crystal; space group; case; theory; result
cubic Au5Er; F-43m, no. 216; -; HSEsol; "electronic DOS in a window of about ±0.2 eV centered on the Fermi energy 0.484 states/eV per atom; electron spin polarization in an energy window around EF 0.09 %; maximum atom-resolved spin moment 3.041 μB"
Mg3Y2Lu; P4/mmm; -; HSE06; compression modulus 45 GPa
hexagonal MgPbSSe; P63mc, no. 186; under an applied pressure of 1 GPa; RS-DDH; theoretical lowest direct bandgap 2.829 eV
rhombohedral S8Ti3Zr; R-3m, no. 166; under an applied pressure of 6 GPa; PBEsol+DMFT; "largest lasting magnetic moment of any d shell in the paramagnetic regime 0.031 μB; maximum equal-time d-shell moment 1.451 μB"
orthorhombic Hg2MgO3; Pmm2, no. 25; -; r2SCAN; frequency of the lowest Γ-point optical mode (negative values denote imaginary frequencies) 12.35 cm-1
trigonal Hf3PtS3Se5; P3m1, no. 156; -; rVV10; average volume per atom 24 Å³/atom
tetragonal AlCoSi; P4/nmm, no. 129; -; HSE06; "electronic DOS in a window of about ±0.4 eV centered on the Fermi energy 0.319 states/eV per atom; highest Γ-point phonon frequency of the simulation cell 488.4 cm-1"
trigonal Pt2S2Se4Ti; P3m1, no. 156; -; LDA; electronic DOS in a window of about ±0.2 eV centered on the Fermi energy 0.324 states/eV per atom
monoclinic ZrS2 (zirconium disulfide); P21/m, no. 11; -; HSEsol; average volume per atom 20 Å³/atom
trigonal CF2N2Sr2; P-3m1, no. 164; +0.5% uniaxial deformation along [1-100]; HSE06; mean lateral strain ε_lat -0.139 %
orthorhombic Al2S2Se; Imm2, no. 44; fixed Ga2S2Se cell; HSE06; theoretical lowest direct bandgap 2.172 eV
cubic HfMgZn2; Fm-3m, no. 225; -; MACE-MPA-0 (machine-learned potential); average volume per atom 17 Å³/atom